Cu3VO3 in P-3 by r2SCAN+U → density 6.20 g/cm³, energy above competing phases 111 meV/atom, states at Fermi level 0.18 per eV per atom
ZrTiVMn3 in P4mm, (110) surface by DFT (r2SCAN) → surface energy 1.7 J/m²